We ran DD-PBE0 on oxygen interstitial defect in amorphous In-Ga-Zn oxide of metal composition In:Ga:Zn = 5:1:6 (at a site where it rests at charge 0 as a peroxide ion, with O bonded to In at 2.17 Å, Zn at 2.21 Å, In at 2.55 Å, and O bonded to In at 2.13 Å, In at 2.38 Å, In at 2.41 Å) (remark: a learned potential made the glass; not checked against measurements, and a related check on crystals missed; one site in one model) and found that its (0/2-) CTL below the CBM is 1.08 eV and its (0/2-) CTL above the VBM is 1.74 eV. When the band of the antisymmetric deformation of CH3 bonded to C (mixed with the C-O stretch of O bonded to C and Ir; 9 modes per cell) at the reacting site after the step Si-H* + Ir(acac)3 → Si-Ir(acac)2* + Hacac on H–Si(100)(2×1) with one Si–H bond per dimer atom (cell covering 1.2 square nanometres) is calculated with rev-vdW-DF2 (remark: not checked against measurements; the product may have lower forms), the surface-normal component of the infrared intensity per cell is 29 km/mol. When polar orthorhombic (Pca21) Hf0.5Zr0.5O2 with La on 12.5% of the cation sites and compensating vacancies on 3.12% of the O sites ((001) film at +2% biaxial strain, one quasi-random Hf14Zr14La4O62 cell, uniform polarization reversal with oxygen crossing the cation planes, through Pbcm) is calculated with r²SCAN+rVV10 (remark: the polar phase is strongly distorted; includes an atom's hop to another site), the transition-state cell volume normalized per cation site is 35.16 Å³ and the computed bandgap energy (at the transition state) is 3.57 eV. We ran transition-state theory on RPBE//r²SCAN+rVV10 on the reaction Si-H* + ZnEt2 → Si-ZnEt* + C2H6 (ligand exchange on a hydrogen-ended surface) on 4H-SiC(0001) passivated by one H per top Si atom (calculated in a cell of 0.98 square nanometers) (remark: not checked against measurements; on the hexagonally stacked one of this polytype's two terraces) and found that its log10 of the barrier-crossing rate in s⁻¹ per vacant site from the gas phase at 100 °C and 1 Torr is -29.0, its log10 of the barrier-crossing rate in s⁻¹ per vacant site from the gas phase at 200 °C and 1 Torr is -22.5, its log10 of the barrier-crossing rate in s⁻¹ per vacant site from the gas phase at 300 °C and 1 Torr is -18.3 and its log10 of the barrier-crossing rate in s⁻¹ per vacant site from the gas phase at 400 °C and 1 Torr is -15.3. When an In atom (bonded to 6 O; 2.80 Å from the defect) at an O vacancy with one H 3.2 Å away (charge -1; as H on metal; the missing O was bonded to 3 In and 1 Ga; the metals nearest to the vacant site are Ga at 1.7 Å, In at 1.8 Å, In at 2.5 Å, Ga at 3.6 Å and Ga at 3.7 Å) in amorphous In-Ga oxide (In:Ga = 1:1) is calculated with DFT (r2SCAN) (remark: such values missed their lab check, which had only other elements; a learned potential made the glass; metals trap two of the electrons, and in HSE06 such forms are almost never as stable as charge +1), the ¹¹⁵In quadrupolar coupling constant C_Q is -176 MHz and the EFG asymmetry parameter η is 0.25. We ran RPBE on Zr_Cu at the (112)[11̄0] symmetric tilt grain boundary in θ-CuAl₂ (one solute per 0.83 nm² of boundary area) (remark: not checked against measurements; may depend strongly on the coverage; the fracture surfaces are metastable) and found that its change in ideal work of separation per segregant atom, Rice-Wang thermodynamic model, segregant at its most favourable site on either fracture surface (negative if embrittling) is -0.08 eV. When an O vacancy with 2 La in place of 2 Hf beside it near the interface of orthorhombic HfO2(100) on amorphous SiO2 (0.3 Å from interface 1, on the orthorhombic HfO₂ side) is calculated with DFT (r2SCAN) (remark: one site in one model; shallow levels aren't counted), the stable charge state (EF at VBM of orthorhombic HfO₂) is 1 e and the stable charge state with the Fermi level at the CBM of orthorhombic HfO₂ is -2 e. We ran HISS on a germanium vacancy (V_Ge) in the vicinity of the Ge(001)-Al₂O₃ interface (in Ge, d = 4.7 Å from interface 1 (top Ge(001) face/Al₂O₃), site CN = 4 (Ge)) (remark: one site in one model; a metastable level in HSE06; not converged with the cell's size; the same calculation in HSE06 missed its lab check) and found that its 0/-1 trap level above the germanium valence band edge is 0.23 eV and its -1/-2 trap level above the germanium valence band edge is 0.02 eV. When InAlP₂ (P-4m2) with 3.12% of the P sites occupied by S (6.8×10²⁰ cm⁻³) (periodically doped ordered alloy, neutral impurities, r2SCAN cell parameters from before doping, excluding SOC) is calculated with DFT (r2SCAN) (remark: not checked against measurements), the undoped-host energy of the Γ–Z conduction valley 0.21 of the way from Γ toward Z, measured from the CBM is 0.133 eV, the variation with doping of Ec − E_CBM for the valley at 0.21 of the way from Γ to Z is -0.016 eV, the energy of the R conduction valley above the CBM, undoped host is 0.264 eV and the change on doping of the conduction-band valley energy at R relative to EC is -0.050 eV. When the reaction Al(CH3)* + F* + CH4(g) → Al(CH3)2* + HF(g) at a top Al atom (originally bonded to 6 F) on six-coordinate site of α-AlF₃(011̄2) (simulation cell with a 1.92 nm² cross-section parallel to the surface) is calculated with rev-vdW-DF2//r²SCAN+rVV10 (remark: not checked against measurements), the reaction energy of ligand uptake is 2.94 eV. We ran HSE06-D3(BJ)//r²SCAN+rVV10 on the reaction SiH3* → SiH2* + H* (further dissociation; following SiH3(NiPr2) → SiH3* + NiPr2*; the grafted Si is bonded to one O of the surface) on (101)-oriented anatase TiO₂ with a clean surface (cell cross-section 1.16 nm² parallel to the surface) (remark: not checked against measurements) and found that its reaction energy, E(products) − E(reactants) is 0.93 eV and its ΔEr to the product at the lowest-energy site found is 0.00 eV. When interstitial O at the Σ5 (210)[001] symmetric tilt grain boundary in rock-salt TiN (one solute atom per 0.80 nm²) is calculated with RPBE (remark: not checked against measurements), the energy of the solute at its most stable segregation site minus that at an interstitial site in bulk TiN is -5.00 eV. We ran DFT (r2SCAN) on one impact of a neutral 50 eV Ar atom on Mo(110)-(2×1)-O, 0.5 ML O in threefold hollow sites (0° incidence, targeted 0.1 Å from the highest atom, which is O, passing 0.10 Å from O 1.1 Å over the top and 1.65 Å from Mo level with the top, 0 K slab, when the force on the projectile peaks) (remark: not checked against measurements; one trajectory, not a mean) and found that its E_pot relative to the resting slab plus the isolated projectile is 19.90 eV. When antipolar orthorhombic (Pbca) HfO2 (clamped to the polar phase's (101) plane at +3% biaxial strain, in its own lowest orientation) is calculated with DFT (LDA) (remark: not checked against measurements), the shortest edge length of the pseudo-cubic unit cell is 5.043 angstrom, the intermediate edge length of the pseudocubic cell is 5.087 angstrom and the maximum pseudocubic lattice parameter is 5.127 angstrom. We ran DFT (r2SCAN) on a bismuth substitutional (Bi_Cu) in copper (Cu) (Fm3̄m) and found that its net Bader charge of bismuth is 0.16 e, its μ(Bi) is 0 μ_B, its Ω_rel is 16.5 Å³ and its closest Bi-Cu contact is 2.67 angstrom. We ran transition-state theory on HSE06-D3(BJ)//r²SCAN+rVV10 with a ωB97M-V cluster correction on the reaction O-WF5* + Me2NNH2 → O-WF4(NHNMe2)* + HF (co-reactant's ligand exchange; following O-H* + WF6 → O-WF5* + HF; the grafted W is bonded to one O of the surface) on hydroxylated α-cristobalite SiO₂(101) (single silanols, 4.9 OH/nm²) (calculated in a cell of 1.63 square nanometers) (remark: r2SCAN+rVV10 missed its lab check on barriers) and found that its base-10 logarithm of the forward reaction rate constant (s⁻¹) from the adsorbed complex at 100 °C is -4.1, its base-10 logarithm of the forward reaction rate constant (s⁻¹) from the adsorbed complex at 200 °C is -1.0, its base-10 logarithm of the forward reaction rate constant (s⁻¹) from the adsorbed complex at 300 °C is 1.0 and its base-10 logarithm of the forward reaction rate constant (s⁻¹) from the adsorbed complex at 400 °C is 2.4.